{"formula": "orthorhombic ordered HgSe0.5Te0.5", "sg": "No. 26", "case": "(110) face, 3.9 Å thick", "xc": "GGA-PBEsol", "theoretical direct band gap [eV]": 0.953}
{"formula": "Nb4AsP3", "sg": "C2", "case": "neutral As-on-Nb antisite (site 2 of 3), 32-atom cell, from the pure elements", "xc": "MACE-MPA-0 (machine-learned potential)", "formation energy [eV]": 3.1}
{"formula": "HfTiN2", "sg": "P-6m2", "case": "(11-20) surface, 9.1 Å film", "xc": "GGA-PBEsol", "E_vac − E_F [eV]": 3.9}
{"formula": "trigonal ZrPI", "sg": "No. 156", "xc": "PBE+D3(BJ)", "lowest optical-branch frequency at the BZ center (negative for an imaginary mode) [cm^-1]": 94.56, "average electronic part of the relative permittivity": 12.56, "long-wavelength index of refraction (isotropic average)": 3.544}
{"formula": "In4GaP2As3", "sg": "Imm2", "case": "(100) surface, 6.4 Å film", "xc": "PBE+D3", "remark": "doubtful: it includes the strain energy of another functional's geometry", "surface energy σ [J/m²]": 0.7}
{"formula": "trigonal ordered ZnS0.75Se0.25", "sg": "No. 156", "case": "substitutional Cl on the S site (site 1 of 3), sublattice concentration 1/12", "xc": "DFT-LDA", "a [angstrom]": 3.826, "c-axis length [angstrom]": 12.47, "mean dopant–neighbour distance over the 4 closest atoms [angstrom]": 2.517, "relative variation of the volume per atom [%]": 1.738}
{"formula": "monoclinic Ga3Se2S", "sg": "No. 8", "case": "sheet, number of layers: 2", "xc": "PET-OMat-S+D3(BJ) (machine-learned potential)", "cleavage energy E_cl [J/m²]": 0.3}
{"formula": "tetragonal Ti4Mn2BeOs", "sg": "No. 123", "xc": "PET-OMat-S (machine-learned potential)", "mixing energy relative to Ti2MnOs and Ti2MnBe in the Fm-3m structure [meV/atom]": 14.87}
{"formula": "tetragonal Fe4Co", "sg": "No. 87", "case": "(110) face, 13.3 Å thick", "xc": "GGA-PBEsol", "average distance from each atom to its closest neighbor [angstrom]": 2.406, "separation of the film's two opposite outermost atomic planes [angstrom]": 12.28, "closest atom–atom distance [angstrom]": 2.351}
{"formula": "rhombohedral Ge13Si", "sg": "No. 160", "case": "substitutional Ga on the Ge site (site 12 of 13), Ga doping level: 2.56%", "xc": "r²SCAN", "theoretical E_gap (HOMO-LUMO) [eV]": 0.000, "theoretical largest eigenvalue gap in the neighborhood of the Fermi level [eV]": 0.232}
{"formula": "In2TeS", "sg": "Pmn21", "case": "(100) surface, 6.3 Å film", "xc": "r2SCAN+rVV10", "remark": "doubtful: it includes the strain energy of another functional's geometry", "surface energy σ [J/m²]": 0.6}
{"formula": "tetragonal ordered AlAs0.5Sb0.5", "sg": "No. 115", "case": "neutral Sb-site vacancy, 32-atom simulation cell, with respect to the elemental phases", "xc": "GGA-PBEsol", "formation energy [eV]": 2.7}
{"formula": "cubic TiP (titanium monophosphide)", "sg": "No. 225", "case": "neutral Ti-site vacancy, in the phosphorus-rich limit, using a cell of 32 atoms", "xc": "GGA-PBEsol", "remark": "doubtful", "formation energy [eV]": 0.4}
{"formula": "rock salt cesium chloride", "sg": "No. 225", "case": "(001) face, 3.5 Å thick", "xc": "rVV10", "electron affinity χ [eV]": 1.5}
{"formula": "rhombohedral Sc4ZrTi2O12", "sg": "No. 148", "xc": "GGA-PBE", "mixing energy relative to Sc4Ti3O12 and Sc4Zr3O12 in the R-3 structure [meV/atom]": -6.460}
{"formula": "cubic NiCu2", "sg": "No. 225", "case": "(110) face, 7.5 Å thick", "xc": "r²SCAN", "theoretical band gap E_g [eV]": 0.0}
{"formula": "trigonal Cd6Te5Se", "sg": "No. 157", "xc": "PET-OMat-S+D3(BJ) (machine-learned potential)", "Hill-averaged shear modulus G_H [GPa]": 12.25, "isotropic Young's modulus in the Voigt–Reuss–Hill (VRH) scheme [GPa]": 33.40, "elastic constant C11 [GPa]": 57.94, "elastic constant C12 [GPa]": 35.51, "elastic constant C13 [GPa]": 27.39, "elastic constant C33 [GPa]": 69.74}
{"formula": "epsilon-AuSn2", "case": "substitutional Sb on the Sn site (site 1 of 2), sublattice concentration 1/16", "xc": "GGA-PBE", "remark": "doubtful: the average over energy may be far from the value at the Fermi level itself, and can even change the other way", "density of states within about 0.4 eV of the Fermi energy [states/eV per atom]": 0.332}
{"formula": "SnGeO4", "sg": "I-4m2", "case": "(100) surface, 3.9 Å film", "xc": "AM05", "ionization energy [eV]": 7.4}
{"formula": "rhombohedral Ca2NBr (calcium nitride bromide)", "sg": "No. 166", "case": "(11-20) face, 3.7 Å thick", "xc": "HSE06@PBE", "electron affinity χ [eV]": 1.7}
{"formula": "ScAlN2", "sg": "Cm", "xc": "HSE", "theoretical band gap E_g [eV]": 1.7}
{"formula": "IrRhO4", "sg": "Cmmm", "xc": "DFT-LDA", "remark": "doubtful: it includes the strain energy of another functional's geometry", "enthalpy of formation [eV atom⁻¹]": -1.2}
{"formula": "HfC (hafnium monocarbide)", "case": "(001) film, roughly 14 Å in thickness, outermost Hf sites occupied by Nb", "xc": "DFT-LDA", "density of states within about 0.2 eV of the Fermi energy [states/eV per atom]": 0.201}
{"formula": "rutile ZnF2", "sg": "P42/mnm", "xc": "r²SCAN", "a [angstrom]": 4.704, "c-axis length [angstrom]": 3.127, "density ρ [g/cm3]": 4.963, "average distance from each atom to its closest neighbor [angstrom]": 2.017, "average distance from Zn to its 6 nearest neighbors [angstrom]": 2.032, "lab value": "a = 4.711, c = 3.132 Å (rutile), density = 4.84 g/cm³ (tetragonal)"}
{"formula": "hexagonal CoFe", "sg": "No. 187", "case": "(11-20) face, 6.1 Å thick", "xc": "GGA-PBE", "remark": "doubtful", "density of states within about 0.2 eV of the Fermi energy [states/eV per atom]": 2.571}
{"formula": "rock salt barium monoxide", "sg": "No. 225", "case": "(110) face, 6.0 Å thick", "xc": "HSE06@PBE", "ionization energy [eV]": 3.7, "lab value": "BaO (Fm-3m): ionisation energy = 5 eV (photoemission threshold)"}
{"formula": "MgO (magnesia)", "case": "(001) face, 12.6 Å thick", "xc": "PW91", "electron affinity χ [eV]": 1.6, "lab value": "MgO (Fm-3m): electron affinity = 1 eV"}
{"formula": "zircon-type BNbO4", "case": "(110) face, 8.7 Å thick", "xc": "HSE06@PBE", "electron affinity χ [eV]": 4.2}
{"formula": "orthorhombic In3PAsSb", "sg": "No. 44", "case": "(100) face, 11.1 Å thick", "xc": "RPBE", "ionization energy [eV]": 4.6}
{"formula": "VB (vanadium monoboride)", "case": "(110) film, roughly 8 Å in thickness, outermost V sites occupied by Ta", "xc": "DFT-LDA", "density of states within about 0.2 eV of the Fermi energy [states/eV per atom]": 0.611}
{"formula": "cubic Si5C3", "sg": "No. 215", "xc": "GGA-PBEsol", "remark": "doubtful", "transverse sound velocity v_t of the polycrystalline aggregate [km s⁻¹]": 6.502, "Debye temperature from elastic constants [K]": 921.1}
{"formula": "orthorhombic ordered Hf0.5Ti0.5Si2", "sg": "No. 38", "case": "(010) face, 5.4 Å thick", "xc": "BLYP", "remark": "doubtful: it includes the strain energy of another functional's geometry", "surface energy σ [J/m²]": 1.5}